Simulation summary

Q: What does r2SCAN give for Al₂PSb (C2/m, #12)?
A: The lowest optical phonon at the zone centre (negative if imaginary) is 112.0 cm⁻¹.

Task: estimate the PBEsol result for Ta₂IrCo₃ (R3̄m, #166).
Answer: transverse speed of sound in a polycrystal 2.924 km/s and elastic Debye temperature 412.0 K